Calculations on Cu1 Ga1 Sn1 in Fmmm with BLYP (remark: doubtful: it includes the strain energy of another functional's geometry) yield a heat of formation of 0.23 eV atom⁻¹.
Calculations on Cu2 S3 Se1 Si1 Sr1 in P1 with GGA-PBEsol yield a v_t (polycrystal) of 2.315 km/s and a Debye temperature derived from elastic moduli of 280.8 K.
Calculations on Y2TaNbO8 in C2 with r²SCAN yield a B_0 of 159 GPa.
Experiment gives Cu2 Ge1 S3 (Cc) a formation enthalpy of -213.7 kJ/mol, or -0.3691 eV/atom (298 K, EMF). Calculations on Cu2 Ge1 S3 in P31m with vdW-DF (remark: doubtful: it includes the strain energy of another functional's geometry) yield a heat of formation of -0.23 eV atom⁻¹.
Calculations on Si4 Ta3 Te4 Zr1 in I4mm (biaxially strained by +1.2% in the (001) plane) with r²SCAN+D3(BJ)-ATM+SOC yield a D(E) averaged from about 0.4 eV below to about 0.4 eV above E_F of 0.354 states/eV per atom, an elastic strain energy of 4.313 meV atom⁻¹ and a mean in-plane stress (negative in compression) of 2.544 GPa.
Calculations on Hf1 Li4 S4 in I4̄2m with OFR2 yield a heat of formation of -1.42 eV atom⁻¹.
With GGA-PBEsol, we obtain for Cr1 Mn2 Ta2 Ti1 in C2/m (in the unit cell of Ta₂CrMn₂Co) a lowest ω_opt(Γ) (< 0 if imaginary) of 158.3 cm⁻¹.
With HSE, we obtain for Ca1 Ir1 Zn1 in Imma a calculated energy band gap of 0.00 eV.
Calculations on Al2 Mo3 W3 in P4̄m2 with GGA-PBEsol yield an elastic constant C33 of 290.2 GPa, an elastic constant C44 of 132.1 GPa, a Hill-averaged Poisson ratio of 0.366, a longitudinal wave velocity of the polycrystalline aggregate of 5.309 km/s, a v_t (polycrystal) of 2.443 km/s and a Debye temperature derived from elastic moduli of 330.9 K.
Calculations on Br4 I2 In1 Na1 Sr2 in P1 (at 0.5 gigapascals) with GGA-PBEsol yield an ε(0) of 8.8.
With r²SCAN+D3(BJ)-ATM, we obtain for NbPdGeSi in Pmn21 a heat of formation of -0.28 eV atom⁻¹.
With r²SCAN, we obtain for B4 Ga3 P7 in I4̄m2 an atomic volume of 15.0 A^3/atom.